Computed values

hybrid DFT (HSE06) gives the Co-Ni-Ga compound CoNiGa2 (#99) (remark: doubtful: it includes the strain energy of another functional's geometry) an E − E(P4/mmm order, 11% unlike pairs) of 58.82 meV atom⁻¹.
r2SCAN+D3(BJ) gives 1T-Sc2CCl2 a calculated smallest valence-to-conduction band gap at the same k-point of 1.434 eV.
HLE16 gives C20H18 (C2) (+2.4% biaxial strain in the (001) plane) an effective mass of electrons of 4.52 m_0.
hybrid DFT (HSE06) gives the Pd-Au-Cu-In compound PdAuCu3In (#156) a calculated energy gap of 0.00 eV.
AM05 gives MgLi2SiTe4 (#121) (remark: doubtful) a hole eff. mass (directional harmonic avg.) of 1.003 m_0.
vdW-DF-C09 gives FeGe2F6 (#2) (under biaxial strain of -3% in the (001) plane) a magnetization M of 0.44 μB per atom.
LDA+SOC predicts that the U-Nb compound U2Nb (#191) has a near-Fermi-level density of states (DOS, window half-width ≈ 0.2 eV) of 1.499 states/eV per atom and a ⟨vF⟩ of 2.030 10⁵ m/s.
DFT (PBEsol) predicts that cesium potassium gold arsenide (Cs3K2AuAs2) (#166) has a calculated energy gap of 0.95 eV.
DFT (PBEsol) predicts that CoFe2Ni5 (Cmmm) has a magnetization M of 1.25 μB per atom.
DFT (PBEsol) gives hafnium vanadium carbide (Hf2V7C6) (#1) (lattice parameters set to Hf2Nb7C6 values) a near-Fermi-level density of states (DOS, window half-width ≈ 0.4 eV) of 0.692 states/eV per atom.
TASK gives plutonium rhodium silicide (PuRh2Si2) (#139) (under biaxial strain of +3% in the (100) plane) (remark: not the ground state) a near-Fermi-level density of states (DOS, window half-width ≈ 0.2 eV) of 0.571 states/eV per atom, an electron spin polarization in an energy window around EF of 37.83 % and a maximum site-projected spin moment of 5.340 Bohr magnetons.
PBEsol+SOC predicts that GdAlH6 (R-3m) has a hole eff. mass (directional harmonic avg.) of 0.323 m_0, a maximum site-projected spin moment of 6.723 Bohr magnetons and a magnitude of the largest atomic orbital magnetic moment of 0.029 Bohr magnetons.
CHGNet 0.3.0 (machine-learned potential) gives scandium gallium antimonide (Sc2GaSb) (#63) (uniaxial strain ε = -1.2% along [001]) an average volume per atom of 22.9 Å^3/atom.
DFT (r2SCAN) gives lithium gold selenide (LiAuSe) (#63) a calculated energy gap of 1.18 eV.
r2SCAN+D3(BJ) gives C17H15NO4 (P1) a heat of formation of -0.16 eV atom⁻¹.
PBEsol+D3(BJ) gives tin lead germanide (SnPbGe2) (#26) a heat of formation of 0.21 eV atom⁻¹.